Simulation summary

crystal, space group, functional, calculated band gap [eV]
ordered SrAgP0.5As0.5, P-6m2, HSE, 0.56